Calculated properties

When Hf on Al's site next to interstitial H in θ-Al2O3 (C2/m) (charge +1, spin 1/2, on the Al site with 6 O at a mean 1.93 Å, about Cs symmetry, nucleus: O with 4 Al at 1.79 to 2.00 Å, 2.48 Å from the atom with the most spin, mean of 2 alike) is calculated with hybrid DFT (HSE06) (remark: this charge is never the stable one), the Fermi contact hyperfine coupling a_iso of ¹⁷O is -10.9 MHz, the ¹⁷O anisotropic HFCC A_aniso (A∥ = A_iso + 2A_aniso) is -1.44 MHz, the ¹⁷O NQCC is -0.92 MHz, the electric field gradient asymmetry parameter is 0.27, the net unpaired spin inside the atomic Voronoi polyhedron is 0.009 electrons and the site-projected net spin of s character (PAW sphere) is 0.001 electrons.

We ran hybrid DFT (HSE06) on Ti on Hf's site next to interstitial H in HfO2 (Pca21) (charge +2, spin 1/2, about C1 symmetry, nucleus: O with 1 Ti at 2.07 Å, 2 Hf at 2.16 to 2.31 Å and 1 O at 2.23 Å, with the most spin) (remark: the electron may be partly the host's own) and found that its Fermi contact hyperfine coupling a_iso of ¹⁷O is -61.5 MHz, its ¹⁷O anisotropic HFCC A_aniso (A∥ = A_iso + 2A_aniso) is -83.8 MHz, its ¹⁷O NQCC is -7.40 MHz, its electric field gradient asymmetry parameter is 0.15, its net unpaired spin inside the atomic Voronoi polyhedron is 0.528 electrons and its site-projected net spin of s character (PAW sphere) is 0.011 electrons.

When Mo on Zr's site in monoclinic ZrO2 (P21/c) (charge -1, spin 3/2, about C1 symmetry, nucleus: O with 2 Zr at 2.04 to 2.12 Å and 1 Mo at 2.12 Å, 2.12 Å from the atom with the most spin) is calculated with hybrid DFT (HSE06), the Fermi contact hyperfine coupling a_iso of ¹⁷O is 2.40 MHz, the ¹⁷O anisotropic HFCC A_aniso (A∥ = A_iso + 2A_aniso) is 1.23 MHz, the ¹⁷O NQCC is -2.08 MHz, the electric field gradient asymmetry parameter is 0.36, the net unpaired spin inside the atomic Voronoi polyhedron is 0.066 electrons and the site-projected net spin of s character (PAW sphere) is -0.001 electrons.

We ran DD-PBE0 on HSE06 geometries on a pair made of a substitutional Sc impurity at the Hf site and a substitutional Si impurity at the Hf site in ordered Hf0.5Zr0.5O2 (Pc) (polar orthorhombic phase, Hf and Zr in alternate (001) planes, charge 0, spin 1/2, about C1 symmetry, nucleus: O with 1 Si at 1.88 Å, 1 Hf at 2.10 Å and 1 Zr at 2.24 Å, 2.21 Å from the atom with the most spin) (remark: a lower, rearranged state exists) and found that its Fermi contact hyperfine coupling a_iso of ¹⁷O is -51.5 MHz, its ¹⁷O anisotropic HFCC A_aniso (A∥ = A_iso + 2A_aniso) is -42.9 MHz, its ¹⁷O NQCC is -3.21 MHz and its net unpaired spin inside the atomic Voronoi polyhedron is 0.255 electrons.

When Fe on Ga's site next to Zn on Ga's site in beta-Ga2O3 (C2/m) (charge -1, spin 5/2, on the Ga site with 4 O at a mean 1.84 Å and the Ga site with 6 O at a mean 2.00 Å, about C1 symmetry, nucleus: O with 3 Ga at 1.85 to 2.09 Å and 1 Fe at 2.15 Å, 2.15 Å from the atom with the most spin) is calculated with PBEsol on HSE06 geometries, the Fermi contact hyperfine coupling a_iso of ¹⁷O is -10.0 MHz, the ¹⁷O anisotropic HFCC A_aniso (A∥ = A_iso + 2A_aniso) is -2.70 MHz, the ¹⁷O NQCC is -2.64 MHz and the net unpaired spin inside the atomic Voronoi polyhedron is 0.081 electrons.